Simulation summary

a freestanding (111)-oriented ZrO$_2$ thin film 5 cation layers thick, cut from the ferroelectric orthorhombic Pca2_1 phase (polar axis: c, adsorbed HF: 4 per face, cell area: 46 Å²) was studied in r2SCAN+rVV10 (remark: not checked against measurements), where its cation layer 1–2 spacing (numbering from the +P face) equals 3.062 Å, its cation layer 2–3 spacing (numbering from the +P face) equals 2.973 Å, its cation layer 3–4 spacing (numbering from the +P face) equals 2.986 Å and its cation layer 4–5 spacing (numbering from the +P face) equals 2.971 Å.